Calculated properties

1. GeS₄Zn₂ (I4̄2m): r²SCAN, static, by perturbation theory powder's static d 15.13 pm/V, largest static d for like polarisations 20.67 pm/V